Simulation summary

transition-state theory on optB88-vdW//r²SCAN+rVV10 predicts that the reaction C7H5O2* → C7H5O* + O* at a full inhibitor layer of benzoic acid (bound by PhCOOH → C7H5O2* + ½ H2; 5.6 per nm²) on bare TiN(100) surface (1.78 nm² cell) (remark: r2SCAN+rVV10 missed its lab check on layers' densities and losses; with estimated vibrations) has a Arrhenius activation energy of the forward reaction (250 °C) of 2.61 eV, a log10 of the rate constant of the forward reaction in s⁻¹ (250 °C) of -11.9 and a log10 of the forward rate per site in s⁻¹, ignoring the reverse reaction (250 °C) of -11.9. transition-state theory on rev-vdW-DF2//r²SCAN+rVV10 gives the reaction C4H9S* → C4H9* + S* at a full inhibitor layer of butanethiol (bound by BuSH → C4H9S* + ½ H2; 5.6 per nm²) on clean Cu(110) (1.08 nm² cell) (remark: r2SCAN+rVV10 missed its lab check on layers' densities and losses; other bonds change too; with estimated vibrations) a Arrhenius activation energy of the forward reaction (250 °C) of 1.11 eV, a log10 of the rate constant of the forward reaction in s⁻¹ (250 °C) of 2.8 and a log10 of the forward rate per site in s⁻¹, ignoring the reverse reaction (250 °C) of 2.8.